Simulation summary

At the HISS level, BST50 (R3m) shows an electron effective mass of 0.78 electron masses.
According to DFT (LDA), CuBS2 (P21) (remark: doubtful) has an electron effective mass of 0.96 electron masses.
According to DFT-PBEsol, Mg₃PbS₆Zn₂ (P1) (at the lattice parameters of Mg₃HgZn₂S₆) (remark: doubtful) has an electron effective mass of 0.55 electron masses.
According to WC, AuO₂Rh (P6₃/mmc) has an electron effective mass of 0.54 electron masses.
According to DFT-PBEsol, strontium orthovanadate (R3̄m) ([11̄00] axis strained uniaxially by +1.5%) (remark: doubtful) has an electron effective mass of 1.98 electron masses.
According to HSE06+D3(BJ), ZrSO (Pnma) (remark: doubtful) has an electron effective mass of 1.98 electron masses.
At the DFT-PBEsol level, InLaSeTe (R3m) shows an electron effective mass of 0.71 electron masses.
According to DFT-PBEsol, BCaO₅Sb (P3₁21) has an electron effective mass of 0.48 electron masses.
According to DFT-r2SCAN, HfO₅Y₂ (Cmcm) ((001) in-plane biaxial strain of +2.4%, no out-of-plane cell relaxation) has an electron effective mass of 0.53 electron masses.
According to DFT-PBEsol, CdZn6Se7 (R3m) (+1.5% biaxial strain in the (0001) plane, other dimensions held) has an electron effective mass of 0.08 electron masses.
According to DFT-r2SCAN, Ca₄MgTe₅ (R3̄m) (at 6 gigapascals) has an electron effective mass of 0.34 electron masses.
According to mTASK, Li₂NaRh₃S₆ (R3̄) ([0001] axis strained uniaxially by +1.6%) has an electron effective mass of 0.66 electron masses.
At the DFT-r2SCAN level, C12H30I4N2 (C2/m) (at 6 GPa) shows an electron effective mass of 1.28 electron masses.
According to DFT-PBEsol, Na2CaBe2F8 (R-3m) has an electron effective mass of 0.59 electron masses.
According to DFT-HSE06, scandia (Pbca) (under biaxial strain of +1.2% in the (100) plane) has an electron effective mass of 2.36 electron masses.
According to HSE06+D3, F₂O₆P₂Si (P3̄) (under biaxial strain of +1.5% in the (0001) plane) has an electron effective mass of 0.54 electron masses.
At the DFT-PBEsol level, CdS₃Se₂Zn₄ (I4̄m2) shows an electron effective mass of 0.12 electron masses.
At the r2SCAN-L level, O₈Pb₂Sn₃ (C2/m) shows an electron effective mass of 0.42 electron masses.
At the DFT-HSE06 level, RbCdCl2Br (P4/mmm) (+1% uniaxial strain along [001]) shows an electron effective mass of 0.24 electron masses.
At the DFT-PBEsol level, Ba4PbBr10 (I4/m) shows an electron effective mass of 1.22 electron masses.
According to BEEF-vdW, Ag₃CuHg₂S₈Si₂ (P1) (at 1.5 gigapascals) has an electron effective mass of 0.19 electron masses.
According to optB88-vdW, C₁₀H₆O₆ (C2/c) (at 4.5 gigapascals) has an electron effective mass of 2.18 electron masses.
According to GLLB-SC, BrI₂PbTl (Pmmm) (at 0.5 gigapascals) has an electron effective mass of 0.62 electron masses.
At the WC level, beryllium telluride (F4̄3m) shows an electron effective mass of 0.35 electron masses.
According to DFT-r2SCAN, Na2ScBiSe2S2 (P2/m) (remark: doubtful) has an electron effective mass of 0.80 electron masses.
At the rSCAN level, SbAlO3 (R3m) shows an electron effective mass of 0.41 electron masses.
At the optB86b-vdW level, C₈H₃₂N₄O₁₆P₄ (I4̄) shows an electron effective mass of 1.06 electron masses.
At the r2SCAN+D3(BJ) level, rhombohedral yttrium oxychloride shows an electron effective mass of 1.26 electron masses.
At the WC level, C₄H₁₆Cl₆N₂Pt (Immm) (remark: doubtful) shows an electron effective mass of 2.73 electron masses.
According to DFT-HSE06, BeSe₅Zn₄ (I4̄) (at the lattice parameters of BeCd₄Se₅) has an electron effective mass of 0.13 electron masses.
According to rVV10, C₂H₄N₂O₂ (P2₁/c) (at 3 gigapascals) has an electron effective mass of 1.15 electron masses.
At the OFR2 level, ClF5 (Cmc21) shows an electron effective mass of 5.64 electron masses.